{"formula": "monoclinic HfO2", "sg": "P21/c", "case": "Ti on Hf's site next to interstitial N, net spin 0 μB at charge +1 and 1 μB at charge 0, in a metastable form at charge 0", "xc": "HISS", "remark": "one charge is never the lowest (negative U); the host also self-traps holes; such values missed their lab check", "0 K emission peak width (FWHM) for capture of a VBM hole by the 0 charge state [eV]": 0.56}
{"formula": "α-In₂Se₃-type monolayer of AlInSe₂Te with Se-Al-Te-In-Se stacking from the bottom", "case": "geometry optimized from a polar guess, CN 4 metal at the bottom and CN 6 metal at the top", "xc": "PBEsol", "remark": "not checked against measurements; the polar form is unstable; another form is lower than the polar one", "unit cell length a [Å]": 3.978}
{"formula": "the reaction Hf(N(CH3)2)2(NH3)* → Hf(HN(CH3)2)(N(CH3)2)(NH2)* on Hf/N-terminated HfN(100)", "xc": "harmonic transition-state theory on RPBE//rev-vdW-DF2", "remark": "further bonds break past the saddle", "log10 of the forward rate constant in s⁻¹ at 200 °C": 2.7, "log10 of the forward rate constant in s⁻¹ at 300 °C": 4.4, "log10 of the forward rate constant in s⁻¹ at 400 °C": 5.6, "log₁₀ of the backward rate constant k_b (s⁻¹) at 300 °C": 2.1}
{"formula": "Zr–O bond scission in Zr(OH)F₂-OZr(OH)₃, a molecular model of ZrO₂, via acidic hydrolysis with H₃O⁺ in water", "case": "3 more waters included explicitly, 1 mol dm⁻³ etchant, proceeds by hydrolysis", "xc": "ωB97M-V/C-PCM//B3LYP-D4", "remark": "this method missed its lab check; includes the metal's uptake of water; the metal may hold too few waters; forms with a further bridge, which can be much lower, were left out", "reactant-complex free energy at 25 °C, referenced to the free reactants [kJ/mol]": -170.8, "free energy barrier to Zr–O bond breaking measured from the isolated reactants at 25 °C [kJ/mol]": -101.1, "G_rel of the product complex (25 °C, reference: infinitely separated reactants) [kJ/mol]": -127.3}
{"formula": "aqueous conversion of [Y(SO4)(OH)(H2O)6] (dodecahedral, singlet, ligand bound by 1 sulfuryl O) to [Y(SO4)(OH)(H2O)4] (pentagonal bipyramidal, singlet, ligand bound by 2 sulfuryl O)", "case": "balanced by liquid water; ligand, in any protonation state: sulfate", "xc": "PBE0-D3(BJ)/SMD//B3LYP-D4 with no outer waters", "remark": "not checked against measurements", "ΔG°(25 °C) [kJ/mol]": -3.4}
{"formula": "oxygen-vacancy–nitrogen complex near the interface of an amorphous SiO₂ film on amorphous InGaZnO₄", "case": "2.2 Å from interface 1 on the amorphous InGaZnO₄ side", "xc": "HSE06", "remark": "one site in one model; a lower structure may be missing; the passivant doesn't stay bonded at the defect; includes a wider rearrangement of the stack; an unsure charge correction; not checked against measurements", "ΔE_pass relative to N₂ molecules, E_F at mid-gap of a-InGaZnO₄ (negative = exothermic) [eV]": 1.19, "DFT reaction energy of NH₃ passivation with 3/2 H₂ by-product, E_F at mid-gap in amorphous InGaZnO₄ (negative values exothermic) [eV]": 2.30}
{"formula": "gas-phase AsH₂[N(Si(CH3)3)2] → AsH₂ + N(Si(CH3)3)2", "case": "hmds: bis(trimethylsilyl)amido", "xc": "ωB97M-V//ωB97X-D3(BJ)", "remark": "not checked against measurements", "bond dissociation energy D_0 [eV]": 2.91}
{"formula": "amorphous SiO₂ structure of typical density obtained via bond-switching moves", "case": "reaction Si-O + HBr → Si-Br + H-O of one molecule with one Si-O bond, at a typical Si–O–Si linkage of 147°, breaking bond 1.6 Å, target Si bonded to 4 O, leaving O to 2 Si", "xc": "PBE0-D3(BJ) on r²SCAN+rVV10 geometries", "remark": "the glass is a bond-switching model", "calculated E_LUMO − E_HOMO at Γ for the starting cell without the molecule [eV]": 8.31, "calculated E_g(Γ) of the cell in the reactant complex [eV]": 6.89}
{"formula": "zincblende SiGe", "case": "B_Ge–Va_Ge complex, chemically ordered alloy, total spin moment of 1 μ_B in the 0 charge state and 0 μ_B in the -1 charge state", "xc": "HISS", "remark": "the same atoms are lower as another defect; the spin is unsure; a lower electronic state was found; such values missed their lab check", "FWHM at 0 K of the luminescence from electron capture by a centre of charge 0 [eV]": 0.13, "0 K emission peak width (FWHM) for capture of a VBM hole by the -1 charge state [eV]": 0.16}
{"formula": "gas-phase dissociative ionization e⁻ + CrCp(NH2) → CrCp⁺ + NH2 + 2 e⁻", "xc": "r²SCAN-D4//ωB97X-D3(BJ)", "remark": "not checked against measurements", "thermodynamic threshold energy at 0 K [eV]": 10.01}
{"formula": "*RuCl₂(CO)₃ → *RuCl(CO)₃ + *Cl on NH*-precovered Ru(0001), 7.9 NH* nm⁻²", "case": "A = 1.02 nm²", "xc": "harmonic transition-state theory on optB88-vdW//rev-vdW-DF2", "remark": "the same calculation in rev-vdW-DF2 missed its lab check on clean surfaces' barriers; the barrier may be too high, as the path starts above the reactants' lowest state; the layer rearranges into a higher form than its reference, and a lower one may exist; may be too fast, as any rise to the separated fragments isn't counted", "log10(s_r) at 300 °C, with s_r the reactive sticking coefficient without blocking by the layer": 0.0}
{"formula": "A-La₂O₃", "case": "Ge_La–N_O complex, ground-state configuration in each charge state", "xc": "r2SCAN", "remark": "the supercell may bias an open shell's anisotropy; not checked against measurements", "change in formation energy per unit tensile biaxial strain in the (001) plane for charge state +3 with the Fermi level at the valence band maximum [meV/%]": 158, "lowest slope of formation energy vs. tensile strain among defect orientations, uniaxial stress along [100], charge +3, Fermi level at the valence band maximum [meV/%]": -45, "formation energy change per unit tensile strain under [100] uniaxial stress, highest value over orientations, q = +3, E_F at the valence band maximum [meV/%]": 88}
{"formula": "amorphous LaAlO3", "case": "reaction La-O + HCl → La-Cl + H-O of one molecule with one La-O bond, at one 2.6 Å bond picked for a low product, with the attacked La bonded to 7 O, and the leaving O to 4 La at angles of 97°, 113° and 126° to the bond", "xc": "PBE0-D3(BJ) on r²SCAN+rVV10 geometries", "remark": "a learned potential made the glass", "calculated E_LUMO − E_HOMO at Γ for the starting cell without the molecule [eV]": 6.00}
{"formula": "near-interface Zn_Hf in an a-HfO₂/a-InGaZnO₄ stack", "case": "8-coordinated site (all O) in amorphous HfO₂, 0.5 Å away from interface 2", "xc": "HSE06", "remark": "one site in one model", "net magnetic moment (spin only) in charge state -1 [μB]": 1, "shortest bond distance from the Zn atom, to a neighbouring O, charge state -1 [Å]": 1.989, "Q(Zn) from IAO analysis, charge state -1 [e]": 1.52, "max. Hirshfeld spin per atom (O, q = -1) [μB]": 0.54}
{"formula": "GaN", "case": "F_N–In_Ga complex, charge state 0", "xc": "r2SCAN", "remark": "such values missed their lab check", "initial-state N 1s BE shift vs. pristine bulk (one atom, 3.5 Å from defect center) [eV]": -0.04}
{"formula": "(1 0 1)-oriented ZrSi₂ surface", "sg": "Cmcm", "case": "C49 structure, axes c < a < b, 13.0 Å slab, relaxed in the 1×1 cell, a cut that shares one atomic plane's atoms between the two sides, with Si outermost on one side and Zr and Si on the other, on the side cut with Si outermost, for the Zr atom 0.50 Å below the outermost atom", "xc": "r2SCAN", "remark": "may depend on the slab's thickness", "outward displacement from the ideal bulk position [Å]": -0.14, "in-plane shift Δr_∥ from the bulk lattice site [Å]": 0.02, "Bader charge [e]": 1.43, "minimum Zr-Si distance [Å]": 2.618}
{"formula": "rhombohedral BaTiO₃", "case": "Moᵢ center", "xc": "r²SCAN with HSE06 band edges", "remark": "a lower state may be missing; less sure for a partly filled d or f shell; a charge may not be stable; the host's gap is unsure; the guest may have taken a host atom's site", "(3+/2+) triple donor level above the valence band [eV]": 2.70, "(3+/2+) triple donor level below the conduction band [eV]": 1.26}
{"formula": "single Pb adatom on a WSe₂ monolayer", "xc": "HSE06+D3(BJ)//r²SCAN+rVV10", "remark": "the same calculation in r2SCAN+rVV10 missed its lab check on metal adatoms", "energy change on adsorbing an isolated atom on the surface (negative if bound) [eV]": -1.172}
{"formula": "YAG (Y3Al5O12)", "sg": "Ia-3d", "case": "Er on Y's site", "xc": "DD-RSH-CAM", "d_NN(Er–O) at q = 0 [Å]": 2.31, "off-center displacement of Er (charge state 0) [Å]": 0.00}
{"formula": "amorphous phase of SrTiO₃", "case": "reaction Ti-O + HCl → Ti-Cl + H-O of one molecule with one Ti-O bond, single bond site chosen for a low-lying transition state (Ti–O, 1.8 Å), Ti attacked with 5 O bonded, O leaving with 2 Ti and 1 Sr bonded at 95° and 143° to the bond, in the final (product) state", "xc": "r²SCAN+rVV10", "remark": "a learned potential made the glass; other bonds change too; the molecule falls apart with no barrier; the attacked bond doesn't fully break", "distance of the departing oxygen atom from the attacked titanium atom [Å]": 2.10, "r(Ti_attacked–Cl_molecule) [Å]": 2.84, "separation between the incoming molecule's Cl and the transferred H [Å]": 2.57, "d(O_leaving–H_transferred) [Å]": 0.98}
{"formula": "an O vacancy near the interface of SiO2 on Si0.75Ge0.25(001) strained to Si", "case": "5.7 Å into the amorphous SiO2 from interface 1, total charge 0, reaction: Si-Si + HF → Si-F + H-Si", "xc": "r²SCAN+rVV10", "remark": "one path at one site in one model; not checked against measurements", "transition-state energy, E_TS, with the bare neutral site and HF in the gas phase as the energy zero [eV]": 1.03, "final-state energy, E_FS, with the bare neutral site and HF in the gas phase as the energy zero [eV]": -2.69}
{"formula": "amorphous In-Zn oxide (In:Zn = 1:1)", "case": "H atom (neighbours In at 1.79 Å (which has 5 O); nearest O at 2.86 and 2.91 Å) at interstitial H (charge -1; as H on metal; nearest metals In at 1.8 Å, Zn at 2.6 Å, In at 3.1 Å, Zn at 3.1 Å and Zn at 3.1 Å)", "xc": "r2SCAN", "remark": "such values missed their lab check, which had only other elements; a learned potential made the glass; usually not the lowest form at this charge", "²H C_Q [MHz]": 0.050, "asymmetry parameter η of the electric field gradient tensor": 0.03}
{"formula": "solid Hf(C7H7)(C5H5) (C7H7 has SMILES C1=CC=C[CH-]C=C1)", "case": "molecular crystal, P 2₁/n 2₁/m 2₁/a, 4 formula units in the unit cell, hypothetical crystal structure derived from that of the Zr analogue", "xc": "rev-vdW-DF2", "remark": "this method missed its lab check on differences between like compounds; melting and decomposition are ignored; this method overstates metal-organics' vapor pressures, on average over tenfold; a very soft mode may overstate the entropy and pressure; this functional's sublimation energies depend on the pseudopotentials", "common logarithm of the equilibrium vapor pressure in Pa at 100 °C": 0.7}
{"formula": "shorted capacitor of polar (Pca21) Hf0.5Zr0.5O2 (001) on Ti-ended TiN(111) and under Al(111)", "case": "8 cation planes thick, ordered alloy, rock-salt TiN and fcc Al strained to fit the film, abrupt single-domain model, polarization counted from cubic fluorite, polarized away from the top interface, planes counted from the interface that the polarization points away from", "xc": "r²SCAN+rVV10", "remark": "not checked against measurements; the top electrode is strained by up to 6.9%; an electrode reconstructed; the film became distorted at an interface", "polar cation–anion offset (out of plane, cation plane no. 2) [Å]": 0.24, "polar cation–anion offset (out of plane, cation plane no. 3) [Å]": 0.25, "polar cation–anion offset (out of plane, cation plane no. 4) [Å]": 0.25, "polar cation–anion offset (out of plane, cation plane no. 5) [Å]": 0.25, "polar cation–anion offset (out of plane, cation plane no. 6) [Å]": 0.24, "polar cation–anion offset (out of plane, cation plane no. 7) [Å]": 0.16}